DFT results

crystal & space group & case & method & remark & result \\
\hline
CO-covered Al-terminated Al3Ta(110) & - & 1.4 nm² cell & rev-vdW-DF2 & - & work function Φ at 0.7 nm⁻² 4.21 eV; mean atoms-in-molecules (Bader) net charge per adsorbate at 0.7 per square nanometre -0.73 e; work function Φ at 2.2 nm⁻² 4.60 eV; mean atoms-in-molecules (Bader) net charge per adsorbate at 2.2 per square nanometre -0.74 e; work function Φ at 4.3 nm⁻² 5.21 eV; mean atoms-in-molecules (Bader) net charge per adsorbate at 4.3 per square nanometre -0.82 e \\
cubic Mo3Si & Pm-3n & free-standing (100) slab, 0.43 nm thick,, 3 atomic layers, both faces Mo/Si-terminated & PBEsol on rescaled r2SCAN geometries & this method missed its lab check on elements' work functions & work function 4.75 eV \\
clean TiN(100) & - & inhibitor layer of ethanol (bound by EtOH → C2H5O* + ½ H2), 1.78 nm² cell, 0.6 molecules per nm² & r2SCAN+rVV10 & - & work function 2.85 eV \\
an adlayer of HCOO on Rh(211) & - & 1.07 nm² cell & rev-vdW-DF2 & - & work function Φ at 11.2 nm⁻² 7.23 eV; mean atoms-in-molecules (Bader) net charge per adsorbate at 11.2 per square nanometre -0.45 e \\
adsorbed CN on Si-terminated PtSi(011), with lattice axes ordered b < a < c & - & 1.58 nm² cell & rev-vdW-DF2 & - & work function Φ at 0.6 nm⁻² 5.58 eV; mean atoms-in-molecules (Bader) net charge per adsorbate at 0.6 per square nanometre -0.84 e; work function Φ at 2.5 nm⁻² 6.87 eV; mean atoms-in-molecules (Bader) net charge per adsorbate at 2.5 per square nanometre -0.81 e; work function Φ at 5.1 nm⁻² 8.03 eV; mean atoms-in-molecules (Bader) net charge per adsorbate at 5.1 per square nanometre -0.77 e \\
pseudomorphic Al on Ir(110) & - & 1 monolayer & r2SCAN+rVV10 & - & work function 3.79 eV; min. distance, first deposited layer to substrate iridium atoms 2.52 Å; mean Bader charge per first-layer atom 1.82 e; magnitude of the Hirshfeld spin moment per top-layer atom 0.00 μB \\
I/Cu(100) with 11.8 I atoms nm⁻² adsorbed on the originally clean surface & - & 1.01 nm² cell & r2SCAN+rVV10 & a rebuilt layer, which a real surface needn't reach; this method missed its lab check on level shifts & work function 5.84 eV; shift in work function (ΔΦ) caused by the surface modification 1.25 eV \\
initially bare Ir(111), after adsorbing 7.9 Br per nm² & - & 0.76 nm² cell & rev-vdW-DF2//r2SCAN+rVV10 & r2SCAN+rVV10 missed its lab check on level shifts & work function 5.41 eV; shift in work function (ΔΦ) caused by the surface modification -0.36 eV \\
CoSi2 & Fm-3m & free-standing 1.24 nm thick (100) film, 9 atomic layers, both faces Si-terminated, with 7.1 F atoms/nm² adsorbed in an ordered layer on the top face & PBEsol on rescaled r2SCAN geometries & this method missed its lab check on elements' work functions & average work function of the top and bottom surfaces 5.35 eV \\
one Sc atom on free-standing monolayer 1H-TaS2 with two S vacancies, one in each face and as close as they can be & - & where it lands, in a periodic sheet of 46 atoms & rev-vdW-DF2 & - & work function on the side with the atom 5.16 eV \\
an adlayer of CO on Ni/Si-terminated NiSi(111) & - & 1.16 nm² cell & rev-vdW-DF2 & the surface itself rearranges; at best metastable in rev-vdW-DF2; a forced packing, past saturation & work function Φ at 12.1 nm⁻² 5.74 eV; mean atoms-in-molecules (Bader) net charge per adsorbate at 12.1 per square nanometre -0.60 e \\
Os on V(100) in pseudomorphic registry & - & 1 monolayer & r2SCAN+rVV10 & the slab's magnetism may be an artefact & work function 4.36 eV; min. distance, first deposited layer to substrate vanadium atoms 2.46 Å; mean Bader charge per first-layer atom -0.94 e; magnitude of the Hirshfeld spin moment per top-layer atom 0.00 μB; surface-layer d-band centre with respect to the Fermi level -1.34 eV \\
initially bare Ni(100), after adsorbing 4.2 H per nm² & - & 0.96 nm² cell & rev-vdW-DF2//r2SCAN+rVV10 & a rebuilt layer, which a real surface needn't reach; its electronic state is in doubt; r2SCAN+rVV10 missed its lab check on level shifts & work function 5.19 eV; shift in work function (ΔΦ) caused by the surface modification 0.00 eV \\
one Nb atom on freestanding graphene containing a 55-77 Stone-Wales defect & - & where it lands, in a periodic sheet of 72 atoms & r2SCAN+rVV10 & - & work function on the side with the atom 4.15 eV \\
Br/Ru(0001) with 7.9 Br atoms nm⁻² adsorbed on the originally clean surface & - & 0.76 nm² cell & rev-vdW-DF2//r2SCAN+rVV10 & r2SCAN+rVV10 missed its lab check on level shifts & work function 5.11 eV; shift in work function (ΔΦ) caused by the surface modification -0.13 eV \\
cubic NiAl & Pm-3m & free-standing (111) slab, 3.06 nm thick,, 37 atomic layers, both faces Al-terminated & PBEsol on rescaled r2SCAN geometries & this method missed its lab check on elements' work functions & work function 4.35 eV \\